Calculations on AlIn₅As₆ (010) in #8 (19.1 Å film) with DFT (PBEsol) yield an electron affinity (EA) of 4.39 eV.
With PBE0@PBE, we obtain for CaCdF₄ (101) in #123 (12.7 Å film) an electron affinity (EA) of 3.10 eV.
Calculations on a (001) slab of GeO₂ (germanium dioxide) (about 9 Å thick) with optB88-vdW yield an electron affinity (EA) of 6.17 eV.
With DFT (PBEsol), we obtain for In₂GaAs₃ (100) in #44 (6.3 Å film) an electron affinity (EA) of 4.64 eV.
Calculations on SrMgSe₂ (110) in #123 (5.9 Å film) with HSE06@PBE yield an electron affinity (EA) of 3.00 eV.
Calculations on GaInAlN₃ (100) in #12 (7.5 Å film) with r2SCAN meta-GGA yield an electron affinity (EA) of 6.34 eV.
Calculations on the (11-20) surface of BeSiP2 in R3m (10.8 Å film) with PBE+D3 yield an electron affinity (EA) of 4.92 eV.
Calculations on the (001) surface of ε-FeSi in P213 (4.5 Å film) with rev-vdW-DF2 (remark: doubtful) yield an electron affinity (EA) of 4.77 eV.
With DFT (PBEsol), we obtain for the (11-20) surface of GaAl3Sb4 in R3m (8.7 Å film) an electron affinity (EA) of 4.19 eV.
With r2SCAN meta-GGA, we obtain for BeCdSn₂P₄ (100) in #82 (5.7 Å film) an electron affinity (EA) of 3.63 eV.
As measured, MoS2 (P63/mmc) has an electron affinity of 4 eV. With DFT-LDA, we obtain for a nanosheet of rhombohedral molybdenum disulfide (1 layer) an electron affinity (EA) of 4.31 eV.
Calculations on a nanosheet of 3R-tungsten disulfide in #160 (5 layers) with HSE06 hybrid DFT (remark: doubtful) yield an electron affinity (EA) of 3.69 eV.